DFT results

## orthorhombic Cu<sub>2</sub>La<sub>2</sub>O<sub>5</sub> [Pbam, #55], Zn replacing Cu (ZnCu), 1 in 8
r²SCAN results
density of states within about 0.4 eV of the Fermi level: 0.226 states/eV per atom

## tetragonal BaLa<sub>2</sub>S<sub>4</sub> [I-42d, #122], Cl replacing S (ClS), 1 in 16
optB88-vdW results
computed widest gap near the Fermi level: 2.083 eV
computed gap between filled and empty levels: 0.000 eV

## monoclinic O<sub>9</sub>Pb<sub>2</sub>SrTi<sub>3</sub> [Pm, #6], neutral O monovacancy (VO) (site 6 of 9), 30-atom cell
evGW0@r²SCAN results
remark: doubtful
computed widest gap near the Fermi level: 2.300 eV

## cubic Cu<sub>7</sub>LaO<sub>12</sub> [Im-3, #204]
r²SCAN results
density of states within about 0.4 eV of the Fermi level: 0.379 states/eV per atom

## rhombohedral AgPd<sub>2</sub>Sn<sub>4</sub> (10-11) surface [R-3m, #166], 7.5 Å film
PBEsol results
surface energy: 0.7 J/m²

## orthorhombic CuS<sub>3</sub>ScSn [Cmc2<sub>1</sub>, #36]
r²SCAN results
volume: 20 Å³ per atom

## tetragonal BeCu<sub>2</sub>S<sub>4</sub>Si [I-42m, #121], Pb replacing Cu (PbCu), 1 in 10
optB86b-vdW results
computed widest gap near the Fermi level: 1.299 eV
computed gap between filled and empty levels: 0.000 eV

## rhombohedral HfMn<sub>2</sub>O<sub>6</sub>Sn [R3, #146], Ga replacing Mn (GaMn) (6-fold site), 1 in 8
HSE06 results
remark: doubtful: it includes the strain energy of another functional's geometry
substitution energy: 2.8 eV

## cubic Cu<sub>3</sub>Gd<sub>3</sub>Sb<sub>4</sub> [I-43d, #220]
HISS results
remark: doubtful
computed widest gap near the Fermi level: 0.533 eV
computed gap between filled and empty levels: 0.533 eV

## BiBrMgS<sub>2</sub>, (100) surface slab, about 13 Å thick (on the ordered crystal's own axes)
WC results
computed band gap: 1.2 eV

## monoclinic Ge<sub>2</sub>O<sub>4</sub>SnZn [Pm, #6]
r²SCAN+rVV10 results
mean electron effective mass: 0.49 electron masses

## orthorhombic Ni<sub>5</sub>V [Cmmm, #65]
r²SCAN results
formation energy: -0.1 eV per atom

## trigonal Br<sub>6</sub>Li<sub>2</sub>U [P-31c, #163], two-dimensional crystal, 1 layer
LDA+U results
remark: not the ground state
hole mass (harmonic mean over directions): 2.085 m_e
largest spin moment on one atom: 1.937 μB

## orthorhombic BaCaSi (100) surface [Pnma, #62], 16.9 Å film
PBEsol results
ionization potential: 3.7 eV

## SrAuCuGe2 [I-4m2], Si substituting for Ge, 1 in 10
r²SCAN results
density of states within about 0.4 eV of the Fermi level: 0.312 states/eV per atom

## trigonal Al<sub>4</sub>Cu<sub>2</sub>Ni<sub>3</sub>Pt [P3m1, #156], Cd replacing Al (CdAl) (next to 3 Al, 2 Ni and 3 Pt), 1 in 16
HSE06 results
density of states within about 0.4 eV of the Fermi level: 0.354 states/eV per atom

## monoclinic Cd<sub>5</sub>STe<sub>4</sub> [Cm, #8], neutral Cd monovacancy (VCd) (site 3 of 5), 30-atom cell
LDA results
computed widest gap near the Fermi level: 0.496 eV
computed gap between filled and empty levels: 0.000 eV

## orthorhombic CuMo<sub>2</sub>Ni<sub>2</sub>Pt<sub>6</sub>W [Cmmm, #65]
EAM (force field) results
shear modulus (Hill average): 41.86 GPa
Young's modulus (Hill average): 117.1 GPa
highest zone-centre vibration of the computed cell: 211.0 cm⁻¹
energy of mixing from Mo2WPt6Cu3 and Mo2WPt6Ni3 in the Cmmm structure: 0.934 meV/atom
Poisson's ratio (Hill average): 0.398
longitudinal speed of sound in a polycrystal: 3.861 km/s

## cubic FeNiO<sub>6</sub>Sr<sub>2</sub> [Fm-3m, #225], neutral Fe antisite on the Ni site (FeNi), 40-atom cell
OFR2 results
remark: doubtful
density of states within about 0.4 eV of the Fermi level: 0.361 states/eV per atom
spin polarisation near the Fermi level: -19.80 %
net spin moment of the cell: 20.19 μB

## hexagonal AgGaSc (10-10) surface [P-62m, #189], 6.4 Å film
HSE06 results
density of states within about 0.2 eV of the Fermi level: 0.667 states/eV per atom

## rhombohedral MnO<sub>6</sub>SnY<sub>2</sub> [R3, #146], neutral interstitial H (H<sub>i</sub>), 40-atom cell
HSE06 results
computed widest gap near the Fermi level: 1.133 eV
computed gap between filled and empty levels: 1.133 eV
net spin moment of the cell: 19 μB
largest spin moment on one atom: 4.558 μB

## Hf3Fe2In3 [P31m]
r²SCAN results
density of states within about 0.4 eV of the Fermi level: 0.709 states/eV per atom

## hexagonal Al<sub>5</sub>NiSc<sub>3</sub> (10-10) surface [P-62m, #189], 11.6 Å film
r²SCAN results
work function: 3.8 eV

## Tl5AgO2S [P4/mmm]
PBEsol results
volume: 27 Å³ per atom